Calculated properties

With ωB97M-V without VV10//ωB97X-D3(BJ), we obtain for gaseous SiMe (name: methylsilicon) (remark: not checked against measurements) a mean electronic polarisability at zero frequency of 7.80 Å^3. Calculations on a parallel-aligned WSe$_2$ bilayer undergoing in-plane interlayer translation from AbA BcB to AbA CaC registry (biaxial strain of -4%, stacking sequence read from the bottom up, capital letters denote anions) with optB86b-vdW (remark: not checked against measurements; sensitive to the choice of valence shells) yield an interlayer binding energy per unit area of 25.34 meV/Å², an interlayer sliding barrier of 13.04 meV per unit cell, an E$_{barrier}$/A for interlayer sliding of 1.503 meV/Å² and a max. interlayer shear stress of 416 MPa. With ωB97M(2)//PBE0-D3(BJ), we obtain for the gas-phase reaction WO2Br2 + SiH4 → WO2HBr + SiH3Br (remark: not checked against measurements) a molar enthalpy of reaction, Δ_rH_m, at 298 K of 54.4 kJ mol⁻¹. With DFT-r2SCAN, we obtain for Si-doped InP (F-43m, 7.3×10²⁰ cm⁻³, 3.7% of In sites substituted) (periodic neutral dopants, pristine r2SCAN+rVV10 cell) (remark: not checked against measurements) a shift of the Fermi level relative to the conduction band edge due to spin-orbit coupling (rigid-band undoped host, same electron count) of -0.002 eV.